{"compound": "Y2Mn2Ga2Si", "space_group": "C2/m", "method": "HSE06 hybrid DFT", "electronic density of states near the Fermi level (within about 0.2 eV) [states/eV per atom]": 0.409}
{"compound": "Nb2RuCo3", "space_group": "R-3m", "system": "+3% biaxial strain in the (0001) plane", "method": "SCAN", "electronic density of states near the Fermi level (within about 0.2 eV) [states/eV per atom]": 1.486}
{"compound": "Co₂NiTi", "space_group": "P4/mmm, no. 123", "system": "at 2.5 GPa", "method": "AM05", "electronic density of states near the Fermi level (within about 0.2 eV) [states/eV per atom]": 0.966, "mean carrier speed at the Fermi energy [10⁵ m/s]": 2.331, "spin polarisation in the vicinity of the Fermi level [%]": -48.05, "highest spin magnetic moment among all atomic sites [Bohr magnetons]": 0.872}
{"compound": "Ag₃RbI₆", "space_group": "Cmmm, no. 65", "system": "at 6 GPa", "method": "DFT (PBEsol)", "electronic density of states near the Fermi level (within about 0.2 eV) [states/eV per atom]": 0.495}
{"compound": "MoNb₇", "space_group": "P4/mmm, no. 123", "system": "+1.5% biaxial strain in the (110) plane, other dimensions held", "method": "DFT (PBEsol)", "electronic density of states near the Fermi level (within about 0.2 eV) [states/eV per atom]": 1.312, "direction-averaged in-plane stress σip (positive for tension) [GPa]": 5.744}
{"compound": "Ti₂Sb₂TeSe", "space_group": "Imm2, no. 44", "method": "r2SCAN+rVV10", "electronic density of states near the Fermi level (within about 0.2 eV) [states/eV per atom]": 0.200}
{"compound": "In₂IrLa", "space_group": "Cmcm, no. 63", "method": "optB88-vdW", "electronic density of states near the Fermi level (within about 0.2 eV) [states/eV per atom]": 0.636}
{"compound": "HfTi4N5", "space_group": "I4/mmm", "method": "rev-vdW-DF2", "electronic density of states near the Fermi level (within about 0.2 eV) [states/eV per atom]": 0.422}
{"compound": "Pt3Cu4", "space_group": "R3m", "system": "at 6 GPa", "method": "DFT-LDA", "electronic density of states near the Fermi level (within about 0.2 eV) [states/eV per atom]": 0.488}
{"compound": "Al₆Ir₂CaSr", "space_group": "Amm2, no. 38", "method": "r2SCAN meta-GGA", "electronic density of states near the Fermi level (within about 0.2 eV) [states/eV per atom]": 0.493}
{"compound": "GeSiC", "space_group": "Ima2, no. 46", "system": "at 9 GPa", "method": "GFN1-xTB (tight binding)", "remark": "doubtful: it relaxed to a cell whose proportions differ from the given one's by over 8%", "electronic density of states near the Fermi level (within about 0.2 eV) [states/eV per atom]": 0.309}
{"compound": "Ru₂CeAs₂", "space_group": "I4/mmm, no. 139", "system": "-1% biaxial strain in the (001) plane", "method": "PBEsol+SOC", "electronic density of states near the Fermi level (within about 0.2 eV) [states/eV per atom]": 1.354, "highest spin magnetic moment among all atomic sites [Bohr magnetons]": 0.379, "largest single-atom μ_orb (magnitude) [Bohr magnetons]": 0.322}